{"formula": "(110)-oriented MgZnSi₂As₄ surface", "sg": "No. 82", "xc": "r²SCAN", "specific surface energy [J/m^2]": 0.73}
{"formula": "Fe₃Co₇ intermetallic", "sg": "No. 123", "case": "(105) facet", "xc": "r²SCAN", "specific surface energy [J/m^2]": 2.57}
{"formula": "hafnium copper silicide (Hf₃Cu₄Si₂)", "sg": "No. 189", "case": "(10-10) facet", "xc": "r²SCAN", "specific surface energy [J/m^2]": 2.28}
{"formula": "Lu2MgTe4", "sg": "P2/m", "case": "(111) surface", "xc": "r2SCAN+rVV10", "specific surface energy [J/m^2]": 0.48}